We ran r²SCAN ΔSCF on r²SCAN+rVV10 geometries on a surface Ga atom (bonded to 3 O, and to C of the adsorbate; 2.4 Å below the adsorbate-free surface's top heavy atom) beside reacted GaEt3 (split into C4H10Ga (on O) and C2H5 (on Ga)) on clean amorphous InGaZnO4 (coverage 0.86 per nm²) (remark: its lab check passed, but had no case like this; one small patch, and a learned potential made the glass; its calibration, in a metal, may not carry over; other products may be lower) and found that its Ga 2p3/2 core-level binding energy (CLBE, from the surface's pre-adsorption vacuum level, aligned to one measured peak) is 1122.73 eV.
When a C atom (in C12H16HfN; bonded to H, 2 C and Hf; one of 8 alike) of the adsorbed product of the step O-Hf(MeCp)2(OMe)* + NH3 → O-Hf(MeCp)2(NH2)* + MeOH (earlier: Hf(MeCp)2Me(OMe) binds at O-H and loses Me as CH4) on (101)-oriented α-cristobalite SiO2 with a single-silanol surface concentration of 4.9 × 10¹⁴ cm⁻² (coverage 0.61 per nm²) is calculated with PBEsol ΔSCF on r²SCAN+rVV10 geometries (remark: not checked against measurements; the product may have lower forms), the core-level C 1s binding-energy shift (relative to C bonded to H, 2 C and Hf in gaseous Hf(MeCp)2Me(OMe), 1.42, 1.42 and 2.50 Å from its heavy neighbours) is 0.34 eV.
When H2Se on the bare ruthenium (0001) surface (coverage 0.99 per nm², intact) is calculated with RPBE (remark: at best metastable, as a reacted form is lower in r2SCAN+rVV10), the shortest bond from adsorbate Se to surface Ru is 2.55 Å.
When the gas-phase dissociative electron attachment e⁻ + Et2S → CH3CHSCH2CH3⁻ + H (parent molecule: diethyl sulfide) is calculated with r²SCAN-D4//ωB97X-D3(BJ) (remark: not checked against measurements), the Eth (thermochemical, 0 K) is 3.31 eV.
When the etch step *Si + *NH2 + HF(g) → *Si-F + NH3(g) (HF turning NH2 into NH3; once the site has reacted with 2 HF) on β-Si3N4(0001) (clean surface) (1.50 nm² cell) is calculated with r²SCAN+rVV10 (remark: the surface is metastable, as it has a lower form), the slab valence band maximum (VBM) including surface states, relative to vacuum, before reaction is -6.11 eV and the lowest unoccupied level of the slab relative to the vacuum level before reaction is -3.56 eV.
When the reaction BCl3(g) → BCl2* + Cl* (dissociative adsorption) at the two atoms of one dimer (bare Si and bare Si) on otherwise chlorine-covered, 2×1-reconstructed (001) surface of silicon (2.36 nm² cell) is calculated with HSE06-D3(BJ)//r²SCAN+rVV10 with a ωB97M-V cluster correction (remark: r2SCAN+rVV10 missed its lab check on barriers; a barrierless path may exist), the E(TS) − E(adsorbed reactants) is 0.18 eV, the E(TS) − E(separated reactants) is -0.19 eV, the reverse barrier height is 2.14 eV and the overall energy barrier (largest rise from any state to a subsequent one) is 0.18 eV.
When a full inhibitor layer of bis(dimethylamino)dimethylsilane (bound by SiMe2(NMe2)2 → SiC6H17N2* + ½ H2) on bare Mo(110) (1.54 nm² cell, 2.0 molecules per nm²) is calculated with r²SCAN+rVV10 (remark: the full layer is bonded otherwise than a lone molecule), the work function Φ is 2.40 eV.
When one excess Ru atom in hydrogenated a-SiCN at 21 at.% H (mean over cells' lowest sites) is calculated with r²SCAN+rVV10 on r²SCAN geometries (remark: not checked against measurements; the glass is a bond-switching model; the guest binds to a flaw of the glass in some cells; charge or spin leaves the guest in some cells; inside a band), the (4+/3+) level relative to the valence band maximum is -1.38 eV and the (2+/+) level relative to the valence band maximum is -0.22 eV.
We ran one-shot HSE06 on r²SCAN+rVV10 orbitals and geometries on a free-standing (101) slab of tetragonal (P42/nmc) HfO2 with 5 cation layers (indexed on a 3.6 × 3.6 × 5.2 Å cell, with 4 × (O replaced by 2 F) on each face per 45 Å² cell) (remark: not checked against measurements; it may have no barrier to the lower form; only metastable) and found that its γ_surf (mean of both faces, relative to the crystal and free HF and H2O at 0 K) is -0.9 J/m2, its energy above the monoclinic bulk (space group P21/c), with HF and H2O referenced to the free molecules at 0 K is -105.3 meV per cation, its reaction energy relative to the bare film per O replaced by 2 F, consuming HF and releasing H2O (negative if favorable) is -1.491 eV and its ionization energy shift with respect to the bare film (referenced to the bulk band edge, average of both faces) is 2.12 eV.
We ran r²SCAN (VASP) on Al_In at the (111) intrinsic stacking fault in indium arsenide (space group #216) (charge 0, relative to its site in the bulk) (remark: not checked against measurements) and found that its site energy ΔE in a hexagonal (h) stacking environment, 0.4 Å from the centre of the planar defect towards the cation-terminated face is 0.010 eV, its segregation energy E_seg (negative if favourable) in locally hexagonal stacking, 3.1 Å from the fault centre on the anion-face side is 0.013 eV, its site energy ΔE in a cubic stacking environment, 4.0 Å from the centre of the planar defect towards the cation-terminated face is -0.004 eV and its site energy ΔE in a cubic stacking environment, 11.1 Å from the centre of the planar defect towards the cation-terminated face is 0.000 eV.
When the splitting of surface-bound AlH2(N(CH3)3) into surface-bound AlH2 and N(CH3)3 fragments on the (111) face of copper is calculated with rev-vdW-DF2, the stretched Al-N bond length in the TS geometry (bond breaking) is 3.48 Å, the absolute value of the transition-state imaginary frequency, frozen slab is 57 1/cm, the net adsorbate charge at the transition state from Bader analysis is 0.62 e and the zero-point energy contribution to the forward activation barrier is -0.07 eV.
When the asymmetric 35.4° grain boundary (1 -4 1)/(-11 -4 5) (Σ27) in CsCl-type IrAl is calculated with LAK + Landauer transport (remark: the same calculation in r2SCAN missed its lab check on pure metals' clean boundaries; may not be converged), the area-specific resistance is 10.3 fΩ m², the mean electron reflectance with the (1 -4 1) grain as the incident side is 74.3 %, the mean electron reflectance with the (-11 -4 5) grain as the incident side is 74.6 % and the Landauer conductance divided by cross-sectional area is 0.07264 ×10¹⁵ S/m².
We ran PBE0-D3(BJ)/SMD//B3LYP-D4 with 12 explicit outer waters on the reaction of [Hg(NH3)5]²⁺ with NH3 in water to give [Hg(NH3)6]²⁺ (remark: the same calculation in ωB97M-V/SMD missed its lab check; the method's mean absolute error on like measurements is 2.2 log units) and found that its decadic logarithm of the complexation constant at 25 °C is -3.0.
When OH on the bare tungsten (110) surface (coverage 0.88 per nm², intact) is calculated with r²SCAN+rVV10 (remark: this method missed its lab check), the adsorption energy (negative if bound) is -4.42 eV.